Simulation summary

* hydroxylated m-HfO$_2$($\bar{1}$11) (2.3 terminal OH and 2.3 μ-OH per nm²), band of the Hf-Cl stretch of Cl bonded to Hf (one mode per cell) at the reacting site after the step (O)2HfCl2* + H2O → (O)2HfCl(OH)* + HCl (earlier: HfCl4 binds at O-H and loses Cl as HCl, then the grafted group loses Cl as HCl to another O-H), 1.3 nm² cell: DFT (PBEsol) (remark: not checked against measurements; the product may have lower forms; less sure, as it couples to atoms that were held; rough, from few k-points) sum of the two in-plane components of the infrared intensity per cell 200 km/mol
* amorphous SiO2 with 4.1 OH per nm², Mo(C6H6)2 adsorbed on a full inhibitor layer of (dimethylamino)trimethylsilane (bound by SiMe3(NMe2) + H* → SiC3H9* + C2H7N; 2.8 per nm²), 1.45 nm² cell, gas at 10 Pa: transition-state theory on r2SCAN+rVV10 (remark: not checked against measurements; a structure isn't fully relaxed; one patch of a glass that a learned potential made; the slab has a lower form; with estimated vibrations) log10(θ) at adsorption-desorption equilibrium for the intact molecule, 250 °C, reactions ignored -7.6
* TiN(111) with 1 ML NH on the next N sites and adsorbed RuO$_4$, coverage 1.08 per nm², intact: r2SCAN+rVV10 (remark: not checked against measurements; an idealized termination; a bond of the surface opens) E$_{ads}$ (negative for stable adsorption) -2.78 eV
* two-atom system of uncharged Na and Cr in free space, lowest electronic state found, relative to the separate atoms: scalar-relativistic ωB97M-V (remark: not checked against measurements) potential energy of interaction with the atoms 0.15 Å apart 9249.4 eV, potential energy of interaction with the atoms 0.2 Å apart 5273.2 eV, potential energy of interaction with the atoms 0.25 Å apart 3301.8 eV, potential energy of interaction with the atoms 0.3 Å apart 2232.4 eV, potential energy of interaction with the atoms 0.35 Å apart 1571.3 eV, potential energy of interaction with the atoms 0.4 Å apart 1091.0 eV
* Si(100)-p(2×2) (clean, buckled dimers), surface Si atom (bonded to 3 Si, and to C of the adsorbate; 0.2 Å below the adsorbate-free surface's top heavy atom) beside reacted ZnMe2 (split into CH3Zn (on Si) and CH3 (on Si)), coverage 0.85 per nm²: HSE06 ΔSCF on r2SCAN+rVV10 geometries (remark: its lab check passed, but had no case like this; other products may be lower) Si 2p3/2 BE (vs. E$_{vac}$ of the adsorbate-free surface, one-point calibration to experiment) 104.69 eV, Si 2p3/2 chemical shift referenced to the substrate's own Si 2p3/2 line 0.40 eV
* a-SiO$_2$ with OH:Si = 1:6 (Si$_{36}$O$_{75}$H$_6$ cell), one Ne atom, at one cell's lowest site, centred 3.27 Å from the nearest atom of the undisturbed glass, closest contact Ne to O 3.27 Å, at rest: r2SCAN+rVV10 (remark: the glass is a bond-switching model) Ne Bader charge -0.01 e, Δr$_{max}$ of the host atoms 0.02 Å, E$_{strain}$ (glass) 0.00 eV
* amorphous In-Ga mixed oxide with a molar In-to-Ga ratio of 1:5, O atom (bonded to 2 In and 1 Ga; 3.25 Å from the defect) at interstitial H (charge +1; as a hydroxyl; nearest metals Ga at 2.4 Å, Ga at 2.6 Å, In at 2.7 Å, Ga at 2.9 Å and Ga at 3.6 Å): DFT (r2SCAN) (remark: such values missed their lab check; a learned potential made the glass) electric quadrupole coupling constant C_Q of the O-17 nucleus 5.67 MHz, η (EFG) 0.25
* amorphous Ta2O5 with 4.7 OH per nm², reaction O-H* + Hf(MeCp)2Me2 → O-Hf(MeCp)Me2* + MeCpH (Hf(MeCp)2Me2 = dimethylbis(methylcyclopentadienyl)hafnium), 1.27 nm² cell: optB88-vdW//r2SCAN+rVV10 (remark: not checked against measurements; one patch of a glass that a learned potential made; the slab has a lower form) reaction energy to the adsorbed products, relative to the separated reactants -1.75 eV, ΔE$_{rxn}$ (separated reactants → separated products) -0.93 eV, ΔE$_{des}$ (gaseous product) 0.82 eV
* the aqueous cleavage of the Si-N bond of Si(NHSiH3)2F-NHSiH3 (a cluster model of silicon nitride) by F⁻, 3 further explicit waters, etchant at 1 mol/L, associative path: ωB97M-V/C-PCM//B3LYP-D4 (remark: this method missed its lab check; ωB97M-V's Si-N barriers are far below those from measured etch rates) Δ‡G at 25 °C (greatest increase from the reactants or any preceding local minimum) 77.1 kJ/mol, log10 of the per-bond transition state theory rate in s⁻¹ at 25 °C in 1 M etchant -0.7
* In-Ga-Zn oxide (amorphous, 4:1:1 metal atomic ratio), O atom (bonded to 4 In; 3.20 Å from the defect) at an O vacancy holding two H (charge +2; as one H on metal and a hydroxyl; the missing O was bonded to 3 In and 1 Zn; nearest metals Zn at 1.9 Å, In at 2.1 Å, In at 2.2 Å, In at 2.4 Å and In at 3.6 Å): LAK on r2SCAN geometries (remark: such values missed their lab check; a learned potential made the glass) electric quadrupole coupling constant C_Q of the O-17 nucleus -1.02 MHz
* Mo (Im-3m), step along [1-10] on the (110) surface, unreconstructed, one layer high, from the vicinal (9 9 -2) surface with terraces 14.1 Å wide: DFT (PBEsol) reduction in step energy per period due to relaxation 387 meV, excess broken bonds over the flat terrace per repeat unit of the step edge (bond length ≤ 3.25 Å) 4, periodicity L along the step direction 4.42 Å, ledge height 2.21 Å
* HfSiO4 (I41/amd), Ti on Hf's site, in its lowest form at each charge: hybrid DFT (HSE06) (remark: the supercell may bias an open shell's anisotropy; not checked against measurements) change in defect formation energy at -1.5% volumetric strain under hydrostatic deformation, charge state -1, Fermi level at the VBM -19 meV, change in defect formation energy at +1.5% volumetric strain under hydrostatic deformation, charge state -1, Fermi level at the VBM 7 meV, change in defect formation energy at -2% biaxial strain in the (001) plane for charge state -1, with the Fermi level at the VBM -64 meV, change in defect formation energy at +2% biaxial strain in the (001) plane for charge state -1, with the Fermi level at the VBM -23 meV, E$_{form}$(ε = -1%) − E$_{form}$(ε = 0), uniaxial σ ∥ [100], q = -1, E$_F$ = E$_V$, lowest-energy orientation -11 meV, E$_{form}$(ε = +1%) − E$_{form}$(ε = 0), uniaxial σ ∥ [100], q = -1, E$_F$ = E$_V$, lowest-energy orientation 0 meV
* Pt(MeCp)(CH3)3 adsorbed on Si-terminated PtSi(011) (axes b < a < c) precovered with 3.8 N(CH3)2 per nm², 1.58 nm² cell: RPBE//rev-vdW-DF2 (remark: the same calculation in rev-vdW-DF2 missed its lab check on clean surfaces; it binds differently on the clean surface) ΔΔE_ads vs. clean surface (positive = weaker binding) 0.28 eV
* clean Si0.25Ge0.75(001)-2×1, band of the twist of SiH2 bonded to two Si (mixed with the wag of SiH2 bonded to two Si; rock of SiH3 bonded to Si; one mode per cell) at the reacting site after the step Si2H6(g) → Si2H5* + H* (at the two atoms of one dimer (bare Si and bare Si)), 2.5 nm² cell: rev-vdW-DF2 (remark: the product may have lower forms) harmonic frequency 650 cm-1
* reaction RuH2(PF3)4(g) + 1/4 (CH3)3CNH2(g) → Ru(s) + 4 PF3(g) + CH4(g) + 1/4 NH3(g): r2SCAN+rVV10//rev-vdW-DF2 (remark: this method missed its lab check, putting depositions too far uphill) electronic energy change of the reaction, ΔE 2.46 eV, thermodynamic driving force as ΔG of reaction at 200 °C, each gas at 1 bar -0.67 eV, thermodynamic driving force as ΔG of reaction at 300 °C, each gas at 1 bar -1.28 eV, thermodynamic driving force as ΔG of reaction at 400 °C, each gas at 1 bar -1.88 eV
* (100) HfF$_4$ surface, reaction Hf* + 4 F* + 2 Ga(NMe2)3(g) → Hf vacancy + HfF2(NMe2)2(g) + 2 GaF(NMe2)2(g) at a top Hf atom (originally bonded to 6 F), 1.52 nm² cell: ωB97M-V//r2SCAN+rVV10 (remark: r2SCAN+rVV10 missed its lab check on which materials etch) overall reaction energy per atom removed 4.54 eV
* Cl-transfer step from adsorbed SiH$_2$Cl$_2$ to the Cu(111) surface, SiH$_2$Cl$_2$* → SiH$_2$Cl* + Cl*: harmonic transition-state theory on r2SCAN+rVV10//rev-vdW-DF2 (remark: the same calculation in rev-vdW-DF2 missed its lab check on barriers) decadic logarithm of the forward rate coefficient in s⁻¹ at 200 °C 8.4, decadic logarithm of the forward rate coefficient in s⁻¹ at 300 °C 9.1, decadic logarithm of the forward rate coefficient in s⁻¹ at 400 °C 9.7, 300 °C reverse rate constant per site at unit coverages, log10(k/s⁻¹) 4.0, log10 of the reactive sticking coefficient at 300 °C -0.2
* H-free amorphous silicon oxycarbide with 9 at.% C (Si$_{42}$C$_{10}$O$_{64}$ model), reaction Si-C + H2O → Si-OH + H-C of one molecule with one Si-C bond, at one 1.87 Å bond picked as typical, with the attacked Si bonded to 2 O and 2 C, and the leaving C to 4 Si at angles of 101°, 105° and 127° to the bond, with the molecule beside it, before it reacts: r2SCAN+rVV10 (remark: the glass is a bond-switching model) d(Si–C) between the attacked and leaving atoms 1.86 Å, Si–O distance (attacked atom to the molecule's O) 3.30 Å, d(O_molecule–H_transferred) 0.97 Å, distance between the leaving C and the transferred H 3.88 Å
* Ir thermal ALD on Ir(111) with IrCl₃ as the precursor and HCHO as the co-reactant, doses: 10 Pa for 2 s then 100 Pa for 10 s, with 5 s purges: a mean-field microkinetic model on r2SCAN+rVV10//rev-vdW-DF2 (worse than guessing on published processes) (remark: this model missed its lab check; no growth of Ir; that may be false, as this functional puts deposition too far uphill) net Ir growth per cycle at 100 °C 0.12 atoms/nm²
* [NiF$_2$(OH)(H$_2$O)$_3$]⁻(aq), distorted octahedral, triplet: B3LYP-D4/C-PCM with no outer waters Ni–F bond length 1.996 Å, Ni–O(hydroxide) bond distance 2.025 Å, minimum Ni–O(H2O) bond distance 2.168 Å, longest Ni–O(aqua) distance 2.242 Å
* two-atom system of uncharged F and Ir in free space, lowest electronic state found, relative to the separate atoms: scalar-relativistic LDA (remark: not checked against measurements; lacks spin-orbit coupling, which matters here) potential energy of interaction with the atoms 1.4 Å apart -0.068 eV, potential energy of interaction with the atoms 1.5 Å apart -3.153 eV, potential energy of interaction with the atoms 1.6 Å apart -4.670 eV
* SiH3N(C(CH3)(NCH3))(CH3) adsorbed on Si-terminated MnP-type RhSi(011) (axes b < a < c): optB88-vdW//rev-vdW-DF2 (remark: the same calculation in rev-vdW-DF2 missed its lab check on binding energies; some starts fell apart, so it may be short-lived) adsorption Gibbs free energy ΔG$_{ads}$(T, p) at T = 200 °C and p = 10 Pa, harmonic approximation -0.25 eV, adsorption Gibbs free energy ΔG$_{ads}$(T, p) at T = 300 °C and p = 10 Pa, harmonic approximation 0.05 eV, adsorption Gibbs free energy ΔG$_{ads}$(T, p) at T = 400 °C and p = 10 Pa, harmonic approximation 0.35 eV
* vacancy-compensated Sr-doped Pca2₁ HfO$_2$, Sr on 3.12% of cation sites and vacancies on 1.56% of O sites, (111) film at 0% biaxial strain, one quasi-random Hf31SrO63 cell: r2SCAN+rVV10 cell volume divided by the number of cation sites 33.36 Å³, ⟨δ$_{polar}$⟩ of the anions from fluorite sites 0.281 Å, mean biaxial stress (tension positive) 0.0 GPa
* vacancy-compensated Sc-doped Pca2₁ Hf$_{0.5}$Zr$_{0.5}$O$_2$, Sc on 6.25% of cation sites and vacancies on 1.56% of O sites, stress-free, one quasi-random Hf15Zr15Sc2O63 cell, lowest unconstrained path found for polarization reversal in 32 formula units: r2SCAN+rVV10 transition-state cell volume normalised by the number of cation sites 33.42 Å³, calculated E$_g$ (at the transition state) 4.34 eV